Computed values

When MgRu6P4 (P-6m2) is calculated with r2SCAN meta-GGA, the Ru-4d N(E_F) per eV per Ru atom is 0.55 and the P-3p N(E_F) per eV per P atom is 0.12.

When Rh2TaGa (I4/mmm) is calculated with r2SCAN meta-GGA, the N(E_F) with SOC is 0.26 per eV per atom.

When ordered Ba0.5Ca0.5As (P-6m2) is calculated with r2SCAN+rVV10, the density of states effective mass for electrons is 0.37 m_0, the effective DOS N_c (T = 300 K) is 5.7e+18 cm^-3, the energy of the next conduction band above the lowest one is 2.30 eV, the effective mass (holes) is 0.75 m_0, the hole density-of-states effective mass is 1.1 m_0 and the N_V (300 K) is 3e+19 cm^-3.

When RaHf(BO3)2 (R-3c) is calculated with r2SCAN shifted to the HSE06 gap, the zero-frequency electronic refractive index is 1.77, the clamped-ion dielectric permittivity ε(∞) is 3.14, the index of refraction n for 589 nm light is 1.79, the long-wavelength Δn is 0.077, the 589 nm birefringence is 0.081 and the Abbe number is 57.

We ran r2SCAN+rVV10 on SrCaBi3 (Pnna) and found that its second-order elastic constant C44 is 28.2 GPa, its second-order elastic constant C55 is 16.4 GPa and its second-order elastic constant C66 is 23.2 GPa.

We ran r2SCAN + spin-orbit coupling on Ba(PF6)F (P-1) and found that its valence-band spin splitting is 0.00 meV, its valence-band spin-splitting constant is 0.00 eV Å, its spin splitting of the conduction band is 0.00 meV and its coefficient α of the linear-in-k spin splitting in the conduction band is 0.00 eV Å.

When Mg9InGa2 (P4/mmm) is calculated with r2SCAN meta-GGA, the avg. Bader charge (Mg) is 1.15 e, the avg. Bader charge (In) is -3.18 e and the avg. Bader charge (Ga) is -3.60 e.

When C11H11N5O4 (P-1) is calculated with r2SCAN meta-GGA, the r2SCAN band gap without spin-orbit coupling is 2.71 eV.

We ran r2SCAN meta-GGA on NaBa2Al2H11 (I4/mmm) and found that its volume per atom is 13.9 Å3/atom.

We ran r2SCAN+U on MnAm2SbO7 (Imma) and found that its d_NN(Sb–O) is 1.98 angstrom, its d_NN(Mn–O) is 2.01 angstrom and its d_NN(Am–O) is 2.24 angstrom.

When Rb2LiVSe4 (Fddd) is calculated with r2SCAN+rVV10, the ΔE_f is -1.24 eV atom⁻¹.

We ran r2SCAN meta-GGA on LaCu2Ga (R-3m) and found that its electron occupation of the 4s subshell per gallium atom is 1.2, its barycentre of the filled part of the Ga 4s band referenced to the Fermi energy is -6.95 eV, its electron occupation of the 4p subshell per gallium atom is 2.7 and its barycentre of the filled part of the Ga 4p band referenced to the Fermi energy is -2.60 eV.

We ran r2SCAN meta-GGA on HfMn8Al3 (P3m1) and found that its average QTAIM atomic volume of Hf is 14.8 Å3, its average QTAIM atomic volume of Mn is 14.7 Å3 and its average QTAIM atomic volume of Al is 13.2 Å3.

We ran r2SCAN+U on Mg14FeCrO16 (Pmmm) and found that its bandgap pressure coefficient α_P is -26.1 meV/GPa, its computed dE_g/d ln V is 4.35 eV, its slope of ln(magnetic moment) vs. ln(volume) is 0.08 and its bulk modulus of elasticity is 166 GPa.

When MnTa4Se8 (F-43m) is calculated with r2SCAN meta-GGA, the splitting between the top valence band and the next same-spin band is 0.00 eV.

We ran r2SCAN+U on Cs4RbNp3O12 (I4/mmm) and found that its V_zz(Cs) is 10.2 ×10²¹ V/m², its EFG asymmetry parameter η at the Cs site is 0.09, its abs(C_Q) for Cs is 0.848 MHz, its highest Cs NQR frequency is 0.182 MHz, its V_zz(Rb) is -0.30 ×10²¹ V/m² and its EFG asymmetry parameter η at the Rb site is 0.00.

We ran r2SCAN meta-GGA on Y2PtCu3 (Pmm2) (remark: metallic, and in good metals electrons carry most of the heat) and found that its bulk-to-shear modulus ratio is 4.78, its longitudinal elastic wave velocity (v_l) is 3.89 km s⁻¹, its transverse sound velocity is 1.57 km s⁻¹, its mean sound speed is 1.78 km s⁻¹, its Debye temperature θ_D is 200 K and its glass limit of κ_lat is 0.55 W m-1 K-1.

We ran r2SCAN+rVV10 on Ba4N2HI (R-3m) and found that its density of states effective mass for electrons is 1.7 m_0, its effective DOS N_c (T = 300 K) is 5.6e+19 cm^-3, its energy of the next conduction band above the lowest one is 0.16 eV, its effective mass (holes) is 1.9 m_0, its hole density-of-states effective mass is 5.0 m_0 and its N_V (300 K) is 2.8e+20 cm^-3.

When Sr2PdPtN2 (Pmmm) is calculated with r2SCAN meta-GGA, the Im ε_inter at ħω = 0.5 eV is 22, the Im ε_inter at ħω = 0.75 eV is 15, the Im ε_inter at ħω = 1 eV is 4.3, the Im ε_inter at ħω = 1.25 eV is 2.7, the Im ε_inter at ħω = 1.5 eV is 2.8 and the Im ε_inter at ħω = 2 eV is 3.1.

We ran r2SCAN meta-GGA on LiY3Si2O8F2 (C2/c) and found that its density of states effective mass for electrons is 0.96 m_0, its effective DOS N_c (T = 300 K) is 2.4e+19 cm^-3, its energy of the next conduction band above the lowest one is 0.17 eV, its effective mass (holes) is 5.9 m_0, its hole density-of-states effective mass is 6.5 m_0 and its N_V (300 K) is 4.2e+20 cm^-3.

When Ce3EuO4Cl4 (Pmm2) is calculated with r2SCAN+U, the electron occupation of the 5d subshell per cerium atom is 1.2, the barycentre of the filled part of the Ce 5d band referenced to the Fermi energy is -4.42 eV, the electron occupation of the 4f subshell per cerium atom is 1.1, the barycentre of the filled part of the Ce 4f band referenced to the Fermi energy is -0.66 eV, the electron occupation of the 5d subshell per europium atom is 1.0 and the barycentre of the filled part of the Eu 5d band referenced to the Fermi energy is -4.23 eV.

We ran r2SCAN+rVV10 on MgCd2I6 (C2/m) and found that its avg. Bader charge (Mg) is 1.68 e, its avg. Bader charge (Cd) is 0.90 e and its avg. Bader charge (I) is -0.58 e.

When Li2CoAlO4 (C2/m) is calculated with r2SCAN meta-GGA, the r2SCAN band gap without spin-orbit coupling is 2.15 eV.

When SnBrCl (Pnma) is calculated with r2SCAN+rVV10, the shear elastic modulus is 11.2 GPa, the Young's modulus of elasticity is 27.7 GPa, the Poisson ratio is 0.24, the mass density is 4.56 g/cc, the bulk modulus of elasticity is 17.0 GPa and the universal anisotropy index A^U is 0.47.